K2UO4 [#139], (0 0 1) facet, 13.2-Å-thick slab | HSE | mean distance to the closest neighbouring atom: 2.231 Å | film thickness t from the outermost nuclear positions: 10.45 Å | smallest interatomic separation: 1.883 Å
Zr3Pt3AlGa2 [#38] | r²SCAN (remark: doubtful: the cell and its end members may not have kept one structure) | excess enthalpy over a mechanical mixture of P-62m ZrPtGa and P-62m ZrPtAl: 0.374 meV atom⁻¹
In2Ga4Te3S3 [#8] | rVV10 | direction-averaged hole mass mh (harmonic mean): 0.361 m_e | Hill-averaged shear modulus GH: 15.48 GPa | Young's modulus (Voigt–Reuss–Hill average): 39.07 GPa | Poisson's ratio (Hill): 0.262
CoCu2Al3 [#156], neutral interstitial C atom (C_i), calculated in a cell of 54 atoms | vdW-DF | near-Fermi-level density of states (DOS, window half-width ≈ 0.4 eV): 0.476 states/eV per atom | spin polarization around the Fermi energy: -12.17 % | net spin magnetization integrated over the cell: 3.908 μB | maximum local spin moment: 0.565 μB
Rb2NaMnF6, (100)-cut slab, ca. 12 Å thick | HSE | E_vac − E_CBM: 3.59 eV
ordered Mg0.4Cd0.6S0.8Te0.2 [#160], (11-20) facet, 8.3-Å-thick slab | mBEEF (remark: doubtful: it includes the strain energy of another functional's geometry) | surface energy γ: 0.37 J/m²
MgPd6Zn5 [#65], (0 1 0) facet, 18.4-Å-thick slab | vdW-DF3-opt1 | near-Fermi-level density of states (DOS, window half-width ≈ 0.2 eV): 0.329 states/eV per atom
K5AuCl4 [C2/m], (010) surface, 8.9 Å film | HISS+SOC | E_vac − E_CBM: 1.32 eV
HfCuGeSi [P4/nmm] | SevenNet-0 (machine-learned potential) | elastic stiffness constant C44: 53.13 GPa | Poisson's ratio (Hill): 0.338 | polycrystalline longitudinal sound velocity: 4.421 km/s | transverse elastic wave velocity in the polycrystal: 2.185 km/s | Debye temperature derived from elastic moduli: 291.2 K
Ta2NbRu2Cu, (110)-cut slab, thickness of about 8 Å, with substitution of the outermost Ru by Co | HSE | near-Fermi-level density of states (DOS, window half-width ≈ 0.2 eV): 0.454 states/eV per atom
KNaPH [#156], (11-20) facet, 7.4-Å-thick slab | MACE-MPA-0 (machine-learned potential) | surface energy γ: 0.36 J/m²
Hf6MnZn5 [#71], (0 0 1) facet, 6.8-Å-thick slab | GGA-PBEsol | work function: 4.45 eV
Cu2GeSSe2 [#36] | HSE | unit-cell edge length a: 11.67 Å | b-axis lattice constant: 6.716 Å | c: 6.349 Å | crystal density: 5.203 g cm⁻³ | mean distance to the closest neighbouring atom: 2.313 Å | smallest interatomic separation: 2.304 Å
CaMnSb2 [#129], (1 0 1) facet, 7.9-Å-thick slab | HSE (remark: not the ground state; doubtful) | work function: 4.10 eV
MnIr2Ni6 [#2], (0 0 1) facet, 16.2-Å-thick slab | r²SCAN+rVV10 (remark: not the ground state) | net spin moment: 0.99 μB per atom
PbSbO2I [#11] | GGA-PBEsol | unit-cell edge length a: 7.432 Å | b-axis lattice constant: 4.162 Å | c: 7.834 Å | crystal density: 6.873 g cm⁻³ | mean distance to the closest neighbouring atom: 2.349 Å | conventional-cell β: 103.4 deg
ordered Ga3.5Al0.5N3P [#6], neutral P monovacancy (VP) (next to 4 Ga), relative to the pure elements, supercell of 32 atoms | HSE (remark: doubtful: it includes the strain energy of another functional's geometry) | energy of formation: 1.57 eV
Pd3Ge [#62], (0 1 0) facet, 11.6-Å-thick slab | GGA-PBEsol | near-Fermi-level density of states (DOS, window half-width ≈ 0.2 eV): 0.457 states/eV per atom
RbCrCl3 [C2/c], neutral H interstitial, 40-atom cell | RS-DDH (remark: not the ground state) | calculated widest DOS gap near the Fermi level EF: 3.858 eV | calculated gap between the highest occupied and lowest unoccupied levels: 3.858 eV | net spin magnetization integrated over the cell: 31 μB | maximum local spin moment: 3.598 μB
BiInO3 [#161], Ge atom occupying a Bi lattice site (GeBi), 1/8 substitution | HSE | substitutional energy: 0.87 eV
Ti6O [C2/m], B substituting for O, 1 in 4 | GGA-PBEsol | near-Fermi-level density of states (DOS, window half-width ≈ 0.4 eV): 0.961 states/eV per atom
TiMoTe4 [#164], As atom occupying a Te lattice site (AsTe) (site 1 of 4), 1/24 substitution | r²SCAN+rVV10 | substitutional energy: 0.74 eV
SrCuMnTe3 [#11], (0 1 0) facet, 4.1-Å-thick slab | GGA-PBEsol | surface energy γ: 0.30 J/m²
Zr2Pt2AlBi [#122], (1 1 0) facet, 6.7-Å-thick slab | HSE (remark: doubtful: it includes the strain energy of another functional's geometry) | surface energy γ: 1.76 J/m²
ordered Sn0.6Ge0.4 [#8], As atom occupying a Ge lattice site (AsGe) (next to 3 Ge and 1 Sn), 1/12 substitution | DFT-LDA (remark: doubtful: it includes the strain energy of another functional's geometry) | substitutional energy: 0.26 eV
Ti6InSb2 [#189] | r²SCAN | near-Fermi-level density of states (DOS, window half-width ≈ 0.4 eV): 0.708 states/eV per atom
YNiCuZn [#160], (11-20) facet, 4.1-Å-thick slab | r²SCAN | mean distance to the closest neighbouring atom: 2.476 Å | film thickness t from the outermost nuclear positions: 2.333 Å | smallest interatomic separation: 2.349 Å
MoCo2Al [P4/mmm] | r²SCAN | near-Fermi-level density of states (DOS, window half-width ≈ 0.2 eV): 0.395 states/eV per atom | Fermi velocity averaged over the Fermi surface: 4.599 10⁵ m/s
PtIn6 [#123], Fe atom occupying a Pt lattice site (FePt), 1/4 substitution | r²SCAN | substitutional energy: 2.09 eV
SrMg2Zn2O5 [C2/m] | GGA-PBEsol (remark: doubtful: the cell and its end members may not have kept one structure) | excess enthalpy over a mechanical mixture of C2/m SrMg4O5 and C2/m SrZn4O5: -24.89 meV atom⁻¹
W2OF8 [C2/m] | r²SCAN+rVV10 | unit-cell edge length a: 5.878 Å | b-axis lattice constant: 8.688 Å | c: 6.522 Å
Y3Pt2Ni [#123], (1 0 1) facet, 13.0-Å-thick slab | HISS (remark: doubtful: it includes the strain energy of another functional's geometry) | surface energy γ: 1.40 J/m²